Calculated properties

bare W(110), reaction Mo(cht)(CO)3 → C10H7MoO3* + H* (by C-H scission; Mo(cht)(CO)3 = tricarbonyl(cycloheptatriene)molybdenum) at a full inhibitor layer of 3-hexyne (bound by hexyne → C6H9* + ½ H2; 3.4 per nm²), less one molecule per cell,, 1.48 nm² cell by optB88-vdW//r²SCAN+rVV10 (remark: not checked against measurements; other bonds change too; the top may be a constrained point on the way into the layer) -> ΔETS (vs. separated reactants) 0.82 eV, increase in TS energy caused by the inhibitor, relative to the uninhibited surface, each at its best site 5.53 eV
amorphous SiO2 with 4.1 OH/nm², reaction Ru(tmm)(CO)3 → Ru(tmm)(CO)2* + CO (Ru(tmm)(CO)3 = tricarbonyl(trimethylenemethane)ruthenium) at a full inhibitor layer of methanesulfonic acid (bound by MeSO3H + OH* → CH3SO3* + H2O; 3.4 per nm²), less one molecule per cell,, 1.45 nm² cell by HSE06-D3(BJ)//r²SCAN+rVV10 (remark: not checked against measurements; one patch of a glass that a learned potential made; the slab has a lower form) -> ΔETS (vs. separated reactants) 1.05 eV, activation barrier relative to the adsorbed state 1.94 eV, increase in TS energy caused by the inhibitor, relative to the uninhibited surface, each at its best site 0.11 eV
amorphous Al2O3 with 7.2 OH per nm², reaction Hf(NEtMe)4 → Hf(NEtMe)3* + NEtMe* (Hf(NEtMe)4 = tetrakis(ethylmethylamido)hafnium), 2.22 nm² cell by HSE06-D3(BJ)//r²SCAN+rVV10 (remark: r2SCAN+rVV10 missed its lab check on barriers; one patch of a glass that a learned potential made; the slab has a lower form) -> ΔETS (vs. separated reactants) -0.67 eV
a-Si3N4 with 4.3 NH2/nm² and 4.3 NH/nm², reaction [C5H7O2]* + Hf(OtBu)4 → OtBu* + [C5H7O2]Hf(OtBu)3 (Hf(OtBu)4 = tetrakis(tert-butoxo)hafnium) at a full inhibitor layer of acetylacetone (enol) (bound by Hacac + NH2* → C5H7O2* + NH3; 3.4 per nm²), 1.16 nm² cell by ωB97M-V//r²SCAN+rVV10 (remark: not checked against measurements; from a constrained structure, not a true saddle; its edge-sharing tetrahedra may be unusually reactive; one patch of a glass that a learned potential made; the slab has a lower form) -> ΔETS (vs. separated reactants) 5.81 eV